DFT results

Compound & Method & Remark & D_0 [eV] \\
\hline
gas-phase dissociation AlCl2(NMe3) → AlCl2 + NMe3 & PBE0-D3(BJ)//ωB97X-D3(BJ) & not checked against measurements & 1.41 \\
gas-phase dissociation GeMe3(OiPr) → GeMe2(OiPr) + CH3 & PBE0-D3(BJ)//ωB97X-D3(BJ) & not checked against measurements & 3.30 \\
reaction AlH$_2$(OH$_2$)(g) → AlH(OH$_2$)(g) + H(g) & ωB97M-V//ωB97X-D3(BJ) & not checked against measurements; a structure keeps a stray imaginary mode & 2.15 \\
gas-phase dissociation VEtCl3 → VCl3 + C2H5 & B2GP-PLYP-D3(BJ)//ωB97X-D3(BJ) & not checked against measurements; spin-contaminated & 1.67 \\